r²SCAN predicts that the complex formed by a vacant Ga site and H at an interstitial site in beta-Ga2O3 (space group C2/m) (remark: v_Ga–H_i(+2) can rearrange into a lower defect; the host may rearrange around v_Ga–H_i(+2); v_Ga–H_i can rearrange into a lower defect; v_Ga(+1) can rearrange into a lower defect; the host may rearrange around v_Ga(+1); v_Ga can rearrange into a lower defect) has a binding energy (positive if they attract) (v_Ga(+1) + H_i(+1) → v_Ga–H_i(+2)) of 1.22 eV.
HSE06 predicts that the complex formed by O incorporated on the N sublattice and a vacant Ga site in wurtzite GaN (space group P63mc) has a binding energy (positive if they attract) (Fermi level at the valence band's top) of 0.45 eV, a binding energy (positive if they attract) (Fermi level at mid-gap) of 1.92 eV, a binding energy (positive if they attract) (Fermi level at the conduction band's bottom) of 2.52 eV and a binding energy (positive if they attract) (between neutral defects) of 3.52 eV.